Computed values

HISS predicts that S_O near the amorphous Al<sub>2</sub>O<sub>3</sub>/MoS<sub>2</sub> monolayer heterointerface (3-coordinated site (all Al) in amorphous Al<sub>2</sub>O<sub>3</sub>, 3.6 Å away from interface 1) (remark: one site in one model; includes a wider rearrangement of the stack; not converged with the cell's size; the same calculation in HSE06 missed its lab check) has a transition level above valence band of monolayer MoS2 (+2/0) of 0.94 eV. DD-RSH-CAM predicts that an aluminum interstitial (Al<sub>i</sub>) in MgZn<sub>3</sub>Se<sub>4</sub> [P-43m, No. 215] (ordered phase of the alloy) (remark: the guest may have taken a host atom's site) has a distance from the Al atom to its nearest neighbour, Zn (charge +1) of 2.44 Å. r2SCAN ΔSCF on r2SCAN+rVV10 geometries gives a C atom (bonded to 2 F and 2 C; C-F 1.31 to 1.42 Å, C-C 1.57 Å) of intact adsorbed octafluorocyclobutane on clean β-Si<sub>3</sub>N<sub>4</sub>(0001) surface (surface coverage 0.67 nm⁻²) (remark: not checked against measurements; the surface is metastable, as it has a lower form; at best metastable, as a reacted form is lower) an initial-state part of the C 1s shift (relative to C bonded to 2 F and 2 C in gaseous C4F8) of 1.27 eV. HSE06 gives a palladium interstitial (Pd<sub>i</sub>) in zircon-type ZrSiO<sub>4</sub> (remark: a lower state may be missing; this method missed its lab check on levels) a zero phonon line (hole capture at charge 0) of 3.50 eV, a relaxation energy (hole capture at charge 0) of 1.17 eV, a mean phonon energy (hole capture at charge 0) of 68 meV, a lower bound on the Huang Rhys factor (hole capture at charge 0) of 17.3, a classical barrier to nonradiative capture (hole capture at charge 0) of 1.16 eV and an emission peak if radiative (hole capture at charge 0) of 2.33 eV.